Simulation summary

Mo<sub>2</sub>Ti<sub>3</sub> (0001) (space group R-3m), 4.6 Å thin film / N12 / density of states within about 0.2 eV of the Fermi level: 1.572 states/eV per atom
CaCo2Si2, (100) film, about 10 Å thick, with Zn for the outermost Co / DFT (PBEsol) / density of states within about 0.2 eV of the Fermi level: 0.598 states/eV per atom